Calculated properties

When InSiSe3 [R-3] is calculated with HSE06 hybrid DFT, the computed minimum direct energy gap is 1.97 eV and the computed band gap in the presence of spin-orbit coupling is 1.54 eV.
When GaKTe2 [I-42d] is calculated with HSE06+D3, the total magnetic moment per atom is 0.00 μ_B/atom.